crystal & symmetry & method & result \\
\hline
monoclinic O4Y2Zn & C2/m, monoclinic & r2SCAN & effective hole mass along a direction 8° from the a axis 1.1 mₑ; effective hole mass parallel to b 2.6 mₑ; m* of holes at 8° from the normal to (001) 6.8 mₑ \\
tetragonal Ge7Ni4Ti4 & I4/mmm, tetragonal & r2SCAN & reflectance at 450 nm 47 %; reflectance at 550 nm 47 %; reflectance at 633 nm 49 %; reflectance at 650 nm 50 % \\
monoclinic CaPb2Se4Sn & P2/m, monoclinic & r2SCAN+rVV10 shifted to the HSE06 gap & long-wavelength refractive index 3.86; optical dielectric constant 14.9; real refractive index (589 nm) 4.36; birefringence in the long-wavelength limit 0.125; optical birefringence at 589 nm 0.340; photon energy at which the direct absorption coefficient reaches 1 μm⁻¹ 0.74 eV \\
CsK3Na2As2 & P3m1 & r2SCAN + spin-orbit coupling & VB spin splitting 0.00 meV; spin-orbit-induced spin splitting in the conduction band 0.00 meV; linear spin-splitting coefficient of the conduction band 0.06 eV Å \\
monoclinic GeO5PaTl & C2/c, monoclinic & r2SCAN shifted to the HSE06 gap & refractive index at 589 nm for light polarized at 7° to a 1.99; refractive index at 589 nm for light polarized along b 2.02; index of refraction at 589 nm almost perpendicular to the ab-plane 2.02 \\
monoclinic PtSe6Ta2 & C2/m, monoclinic & r2SCAN+rVV10 & electric field gradient Vzz at Ta 11.8 ×10²¹ V/m²; asymmetry parameter of the electric field gradient at Ta 0.47; magnitude of CQ(Ta) 907 MHz; frequency of the uppermost Ta NQR line 190 MHz \\
orthorhombic Ba3In3Sn8 & Immm, orthorhombic & r2SCAN & average Bader volume of Ba 29.7 Å^3; average Bader volume of In 29.1 Å^3; average Bader volume of Sn 33.6 Å^3 \\
triclinic C28H18N4O8Zn2 & P-1, triclinic & r2SCAN+rVV10 & hole mass mh along the reciprocal axis b* 8.8 mₑ; effective hole mass along a direction tilted 8° from the c axis 13 mₑ; hole effective mass mh* at 12° from the (100) normal 23 mₑ \\